Simulation summary

## CH3CO* + O* → CH2CO* + OH* step on the (0001) surface of Ru
r²SCAN+rVV10//rev-vdW-DF2 results
remark: not checked against measurements
Δ_rE for separately adsorbed species: 0.49 eV

## H-terminated Si(001)-(2×1) under +3.0% biaxial strain, reaction H* + H* → H2(g) (recombinative desorption) at the two atoms of one dimer (Si-H and Si-H), cell cross-section 2.51 nm² parallel to the surface
RPBE//r²SCAN+rVV10 results
remark: not checked against measurements
ΔE_rxn (separated products): 1.85 eV
pre-desorption reaction energy (to adsorbed products): 1.85 eV
desorption energy of the gas-phase product: 0.00 eV

## the reaction SiH3F* → SiH3* + F* on Si-terminated TaSi2(10-12)
RPBE//rev-vdW-DF2 results
remark: not checked against measurements
Δ_rE for separately adsorbed species: -0.09 eV

## NO* → N* + O* step on the (100) surface of TiN with mixed N/Ti termination
RPBE//rev-vdW-DF2 results
remark: not checked against measurements
Δ_rE for separately adsorbed species: -1.21 eV

## reaction Al(N(CH3)2)2(Me-amd)* → Al(N(CH3)2)(Me-amd)* + N(CH3)2* on Al-terminated θ-CuAl2(001), Me-amd: N,N'-dimethylacetamidinate
optB88-vdW//rev-vdW-DF2 results
remark: this method puts whole depositions too far uphill
Δ_rE for separately adsorbed species: 0.21 eV

## CH2CC* → CH2C* + C* on the Mo/N-terminated β-Mo2N(001) surface
rev-vdW-DF2 results
remark: not checked against measurements; the program warned about an electronic state
Δ_rE for separately adsorbed species: -0.71 eV

## the reaction Mo(CH2CHCH2)4* + H* → Mo(CH2CHCH2)3* + CH3CHCH2* on Mo(110)
optB88-vdW//rev-vdW-DF2 results
remark: this method puts whole depositions too far uphill
Δ_rE for separately adsorbed species: -3.47 eV

## AlHCl(a) → AlH(a) + Cl(a) on the Al-terminated (110) face of Al3Ti
optB88-vdW//rev-vdW-DF2 results
remark: this method puts whole depositions too far uphill
Δ_rE for separately adsorbed species: 0.30 eV

## clean tungsten (110) surface, reaction HfI4 → HfI3* + I* at a full inhibitor layer of acetylacetone (enol) (bound by Hacac → C5H7O2* + ½ H2; 2.7 per nm²), cell footprint 1.48 nm²
r²SCAN+rVV10 results
remark: not checked against measurements
final-state energy with products adsorbed, relative to reactants at infinite separation: 0.25 eV

## the reaction CH3NC* → CH2NC* + H* on Ir(111)
rev-vdW-DF2 results
remark: not checked against measurements
Δ_rE for separately adsorbed species: 0.15 eV

## step in which adsorbed Al(C2H5)3Cl and adsorbed TaCl4 react to give adsorbed Al(C2H5)2Cl and adsorbed Ta(C2H5)Cl4 on Al-terminated Al3Ta(110)
r²SCAN+rVV10//rev-vdW-DF2 results
remark: this method puts whole depositions too far uphill; the program warned about an electronic state
Δ_rE for separately adsorbed species: 0.05 eV

## H-covered Si(001)-(2×1) whose reaction site has one C atom directly underneath, reaction H* + H* → H2(g) (recombinative desorption) at neighbouring atoms of two dimers in one row (Si-H and Si-H), cell cross-section 2.36 nm² parallel to the surface
RPBE//r²SCAN+rVV10 results
remark: not checked against measurements
ΔE_rxn (separated products): 2.12 eV
pre-desorption reaction energy (to adsorbed products): 2.14 eV
desorption energy of the gas-phase product: -0.01 eV

## clean cobalt (0001) surface, reaction C4H9S* → C4H8 + SH* at a full inhibitor layer of butanethiol (bound by BuSH → C4H9S* + ½ H2; 6.1 per nm²), cell footprint 1.47 nm²
r²SCAN+rVV10 results
remark: this method missed its lab check on layers' densities and losses
reaction energy to the adsorbed products: 0.96 eV
reaction energy with products at infinite separation: 1.43 eV
E_des of the gaseous product: 0.48 eV

## CH3CHCH2* dissociation to CH2CHCH2* and H* on the Co/Si-terminated CoSi(100) surface with 15.4 preadsorbed Si atoms per nm², 1.17 nm² of surface per periodic cell
rev-vdW-DF2 results
remark: not checked against measurements; the surface itself rearranges; the layer rearranges into a higher form than its reference, and a lower one may exist
Δ_rE for separately adsorbed species: -0.04 eV

## decomposition of adsorbed CHC to adsorbed CH and adsorbed atomic carbon over the Si-terminated (011) surface of MnP-structured RhSi (lattice constants b < a < c)
rev-vdW-DF2 results
remark: not checked against measurements
Δ_rE for separately adsorbed species: 1.56 eV

## hydrogenated amorphous silicon nitride (SiN:H) with 20% H (modelled as Si44N62H26), reaction Si-H + HF → Si-F + H2 of one molecule with one Si-H bond, lowest found in a search over such bonds
r²SCAN on r²SCAN+rVV10 geometries results
remark: the same calculation in r2SCAN+rVV10 missed its lab check on reaction energies; the glass is a bond-switching model
energy change on reaction (starting from the free gas and the empty glass, by-product lost to the gas phase, negative if energetically favoured): -1.64 eV